Simulation summary

hybrid DFT (HSE06) run on α-quartz silica, complex of a substitutional P impurity at the Si site and a H interstitial (P_Si–H_i), charge -1, spin 1/2, about C1 symmetry, nucleus: O with 1 Si at 1.59 Å and 1 P at 1.77 Å, 1.77 Å from the atom with the most spin (remark: this charge is never the stable one) finished: principal ¹⁷O hyperfine value (smallest in size) = -76.3 MHz, principal ¹⁷O hyperfine value (middle in size) = -76.4 MHz, principal ¹⁷O hyperfine value (largest in size) = -120 MHz, core-polarization part of the isotropic ¹⁷O hyperfine coupling = 10.5 MHz